DFT results

1T-VSeS, superlattice with 1/1 periodicity by r2SCAN+D3(BJ) -> N(E) within ~0.4 eV of EF 0.649 states/eV per atom